Ba2PdNiF9 (space group P2_1, #4) by PBE+U => a 5.858 angstrom, unit-cell parameter b 7.581 angstrom, unit-cell parameter c 9.043 angstrom, cell angle beta (conventional cell) 92.00 deg
Zr2TiVSi4 (space group Pmm2, #25), under 9 GPa pressure by r2SCAN => a 3.579 angstrom, unit-cell parameter b 7.266 angstrom, unit-cell parameter c 4.704 angstrom, crystal density 5.343 g/cm3, mean NN distance 2.533 angstrom, minimum distance from V to its nearest neighbors 2.464 angstrom
Ga3AlO6 (space group Cm), -2% uniaxial strain along [010] by PBEsol => a 12.27 angstrom, unit-cell parameter b 2.946 angstrom, unit-cell parameter c 5.773 angstrom, crystal density 5.444 g/cm3, mean NN distance 1.855 angstrom, minimum distance from Al to its nearest neighbors 1.876 angstrom
Mg3Cd5 (space group P3m1, #156), -1.5% [1-100] uniaxial strain by PBEsol => a 3.119 angstrom, unit-cell parameter c 19.68 angstrom, crystal density 6.273 g/cm3, mean NN distance 3.022 angstrom, minimum distance from Cd to its nearest neighbors 3.018 angstrom, longest center-to-vertex distance in the Cd coordination polyhedron 3.183 angstrom